formula, symmetry, system, method, absorption coefficient at 150 nm on HSE06's bands [per μm], electronic permittivity by independent particles on HSE06's bands, Abbe number on HSE06's bands
trigonal GaSiO₃, P3̄1m, wavelength: 150, HSE06 with independent particles, 53.38, 3.07, 47.2